DFT results

formula; system; method; remark; standard-state Gibbs free energy change (25 °C) [kJ/mol]
aqueous conversion of [Ba(H3SiO4)(H2O)7]⁺ (dodecahedral, singlet, ligand bound by 1 OH, protonated at O ×2 and coordinated O) to [Ba(H3SiO4)(H2O)6]⁺ (pentagonal bipyramidal, singlet, ligand bound by 1 O, protonated at O ×3); "balanced by liquid water; ligand, in any protonation state: silicate"; ωB97M-V/SMD//B3LYP-D4 with no outer waters; not checked against measurements; 6.5
the aqueous conversion of [FeF5(H2O)]²⁻ (octahedral, sextet) to [FeF5]²⁻ (trigonal bipyramidal, sextet); balanced by liquid water; r2SCAN-D4/SMD//B3LYP-D4 with no outer waters; not checked against measurements; -5.0
aqueous conversion of [Cu(C3H4N2)(H2O)4]²⁺ (square pyramidal, doublet, ligand bound by 1 ring N, protonated at ring N) to [Cu(C3H4N2)(H2O)5]²⁺ (octahedral, doublet, ligand bound by 1 ring N, protonated at ring N); "balanced by liquid water; ligand, in any protonation state: imidazole"; PBE0-D3(BJ)/SMD//B3LYP-D4 with no outer waters; not checked against measurements; 2.5
aqueous [CdCl2(H2O)4] (oct, singlet) → [CdCl2(H2O)3] (TBP, singlet) conversion; balanced by liquid water; PBE0-D3(BJ)/SMD//B3LYP-D4 with no outer waters; not checked against measurements; -10.2
the aqueous conversion of [TiF5(H2O)]²⁻ (octahedral, doublet) to [TiF5]²⁻ (trigonal bipyramidal, doublet); balanced by liquid water; LC-ωPBE-D3(BJ)/SMD//B3LYP-D4 with no outer waters; not checked against measurements; 1.3
aqueous conversion of [RuF2(OH)4]²⁻ (octahedral, triplet) to [RuF2(OH)4]²⁻ (octahedral, singlet); -; ωB97M-V/SMD//B3LYP-D4 with no outer waters; not checked against measurements; 64.6
the aqueous conversion of [Co(H3SiO4)(H2O)5]⁺ (octahedral, quartet, ligand bound by 1 O, protonated at O ×3) to [Co(H3SiO4)(H2O)4]⁺ (trigonal bipyramidal, quartet, ligand bound by 1 O, protonated at O ×3); "balanced by liquid water; ligand, in any protonation state: silicate"; PBE0-D3(BJ)/SMD//B3LYP-D4 with no outer waters; not checked against measurements; 12.0
the aqueous conversion of [Ni(C2H4NO2)(OH)(H2O)3] (octahedral, triplet, ligand bound by 1 amine N and 1 carboxyl O) to [Ni(C2H4NO2)(OH)(H2O)4] (octahedral, triplet, ligand bound by 1 amine N); "balanced by liquid water; ligand, in any protonation state: glycinate"; r2SCAN-D4/SMD//B3LYP-D4 with no outer waters; not checked against measurements; 26.6
aqueous conversion of [Fe(C2H6O7P2)(H2O)4] (octahedral, quintet, ligand bound by 2 phosphoryl O, protonated at alcohol O and phosphoryl O ×2) to [Fe(C2H6O7P2)(H2O)3] (octahedral, quintet, ligand bound by 1 alcohol OH and 2 phosphoryl O, protonated at coordinated alcohol O and phosphoryl O ×2); "balanced by liquid water; ligand, in any protonation state: 1-hydroxyethane-1,1-diphosphonate"; LC-ωPBE-D3(BJ)/SMD//B3LYP-D4 with no outer waters; not checked against measurements; 0.1
aqueous conversion of [WO2(C2H4O2)(OH)2(H2O)] (distorted octahedral, singlet, ligand bound by 1 carboxyl O, protonated at carboxyl O) to [WO2(C2H3O2)(OH)(H2O)] (octahedral, singlet, ligand bound by 2 carboxyl O); "balanced by liquid water; ligand, in any protonation state: acetate"; PBE0-D3(BJ)/SMD//B3LYP-D4 with no outer waters; not checked against measurements; 3.1
aqueous conversion of [Zn(C7H6N2)(H2O)5]²⁺ (octahedral, singlet, ligand bound by 1 ring N, protonated at ring N) to [Zn(C7H6N2)(H2O)3]²⁺ (tetrahedral, singlet, ligand bound by 1 ring N, protonated at ring N); "balanced by liquid water; ligand, in any protonation state: benzimidazole"; PBE0-D3(BJ)/SMD//B3LYP-D4 with no outer waters; not checked against measurements; 10.4
the aqueous conversion of [Zn(NH3)(OH)(H2O)3]⁺ (trigonal bipyramidal, singlet) to [Zn(NH3)(OH)(H2O)2]⁺ (tetrahedral, singlet); balanced by liquid water; LC-ωPBE-D3(BJ)/SMD//B3LYP-D4 with no outer waters; not checked against measurements; -7.2
aqueous conversion of [Ga(C3H7NO2)(OH)(H2O)4]²⁺ (octahedral, singlet, ligand bound by 1 carboxyl O, protonated at amine N) to [Ga(C3H7NO2)(OH)(H2O)3]²⁺ (octahedral, singlet, ligand bound by 2 carboxyl O, protonated at amine N); "balanced by liquid water; ligand, in any protonation state: β-alaninate"; r2SCAN-D4/SMD//B3LYP-D4 with no outer waters; not checked against measurements; 7.6
the aqueous conversion of [Ga(C6H5N3)(OH)(H2O)4]²⁺ (octahedral, singlet, ligand bound by 1 ring N, protonated at ring N) to [Ga(C6H5N3)(OH)(H2O)3]²⁺ (trigonal bipyramidal, singlet, ligand bound by 1 ring N, protonated at ring N); "balanced by liquid water; ligand, in any protonation state: benzotriazole"; LC-ωPBE-D3(BJ)/SMD//B3LYP-D4 with no outer waters; not checked against measurements; 11.4
aqueous conversion of [Sb(H3SiO4)(OH)2(H2O)] (seesaw, singlet, ligand bound by 1 O, protonated at O ×3) to [Sb(H3SiO4)(OH)2] (trigonal pyramidal, singlet, ligand bound by 1 O, protonated at O ×3); "balanced by liquid water; ligand, in any protonation state: silicate"; LC-ωPBE-D3(BJ)/SMD//B3LYP-D4 with no outer waters; not checked against measurements; -12.3
aqueous conversion of [TaO(C3H2O4)(OH)2(H2O)]⁻ (distorted octahedral, singlet, ligand bound by 2 carboxyl O) to [Ta(C3H2O4)(OH)4]⁻ (octahedral, singlet, ligand bound by 2 carboxyl O); "balanced by liquid water; ligand, in any protonation state: malonate"; ωB97M-V/SMD//B3LYP-D4 with no outer waters; not checked against measurements; -4.6